{"formula": "hexagonal MnRhAs", "sg": "P6₃mc", "case": "(112̄0)-oriented surface, 4.0 Å film", "xc": "PBEsol+DMFT", "largest local d moment surviving at long times in the paramagnet [Bohr magnetons]": 3.927, "largest unscreened (instantaneous) d-shell local moment [Bohr magnetons]": 4.020}
{"formula": "LaNiSiN", "sg": "P4/nmm", "case": "O substituting for N, 1 in 8", "xc": "PBEsol+DMFT", "largest local d moment surviving at long times in the paramagnet [Bohr magnetons]": 0.073, "largest unscreened (instantaneous) d-shell local moment [Bohr magnetons]": 0.988}
{"formula": "tetragonal CoNi₂Cu₂Al₅", "sg": "P4mm", "case": "Zn on the Al site (next to 6 Al, 4 Co and 4 Cu), 1 in 20", "xc": "PBEsol+DMFT", "largest local d moment surviving at long times in the paramagnet [Bohr magnetons]": 0.266, "largest unscreened (instantaneous) d-shell local moment [Bohr magnetons]": 1.316}
{"formula": "rhombohedral ZnMn₃O₇", "sg": "R3̄", "case": "Ag on the Zn site, 1 in 4", "xc": "PBEsol+DMFT", "remark": "not the ground state", "largest local d moment surviving at long times in the paramagnet [Bohr magnetons]": 2.936, "largest unscreened (instantaneous) d-shell local moment [Bohr magnetons]": 3.140}
{"formula": "Sc3RhGa2", "sg": "P4/mmm", "case": "(110) surface, 4.6 Å film", "xc": "PBEsol+DMFT", "largest local d moment surviving at long times in the paramagnet [Bohr magnetons]": 0.037, "largest unscreened (instantaneous) d-shell local moment [Bohr magnetons]": 1.197, "quasiparticle mass renormalization": 1.004}
{"formula": "orthorhombic BiMnO₃", "case": "(001)-oriented surface, 10.8 Å film", "xc": "PBEsol+DMFT", "largest local d moment surviving at long times in the paramagnet [Bohr magnetons]": 3.895, "largest unscreened (instantaneous) d-shell local moment [Bohr magnetons]": 3.982}
{"formula": "clinopyroxene NaFeGe₂O₆", "case": "(001)-oriented surface, 10.5 Å film", "xc": "PBEsol+DMFT", "remark": "not the ground state", "largest local d moment surviving at long times in the paramagnet [Bohr magnetons]": 4.737, "largest unscreened (instantaneous) d-shell local moment [Bohr magnetons]": 4.761}
{"formula": "altaite (PbTe)", "case": "Nb on the Pb site, 1 in 16", "xc": "PBEsol+DMFT", "largest local d moment surviving at long times in the paramagnet [Bohr magnetons]": 2.903, "largest unscreened (instantaneous) d-shell local moment [Bohr magnetons]": 3.115}
{"formula": "trigonal CsMoTeO₆", "sg": "P312", "xc": "PBEsol+DMFT", "largest local d moment surviving at long times in the paramagnet [Bohr magnetons]": 0.359, "largest unscreened (instantaneous) d-shell local moment [Bohr magnetons]": 1.593, "quasiparticle mass renormalization": 1.582}
{"formula": "MgZr3Co2", "sg": "P4/mmm", "case": "(110) surface, 4.3 Å film", "xc": "PBEsol+DMFT", "largest local d moment surviving at long times in the paramagnet [Bohr magnetons]": 0.095, "largest unscreened (instantaneous) d-shell local moment [Bohr magnetons]": 1.448, "quasiparticle mass renormalization": 1.079}
{"formula": "MnAgZn", "sg": "P4/nmm", "case": "neutral C interstitial, 24-atom cell", "xc": "PBEsol+DMFT", "largest local d moment surviving at long times in the paramagnet [Bohr magnetons]": 2.883, "largest unscreened (instantaneous) d-shell local moment [Bohr magnetons]": 3.226}
{"formula": "orthorhombic CaCuO₂", "sg": "Cmcm", "xc": "PBEsol+DMFT", "largest local d moment surviving at long times in the paramagnet [Bohr magnetons]": 0.793, "largest unscreened (instantaneous) d-shell local moment [Bohr magnetons]": 0.921}